## Al3O3N in the amorphous state, one Ne atom
transition-state theory on r2SCAN on r2SCAN+rVV10 geometries results
remark: not checked against measurements; a learned potential made the glass; uncertain by an order of magnitude or more; a real film may be far more permeable; in some cells the top is approximate, as no saddle converged, or what the saddle joins is unconfirmed, or the barrier is only a lower bound for its path
log10 of the permeability coefficient in mol/(m·s·Pa) at infinite dilution and 25 °C, median over 5 simulation cells: -66.9
log10 of the permeability coefficient in mol/(m·s·Pa) at infinite dilution and 200 °C, median over 5 simulation cells: -47.3
log10 of the permeability coefficient in mol/(m·s·Pa) at infinite dilution and 400 °C, median over 5 simulation cells: -37.3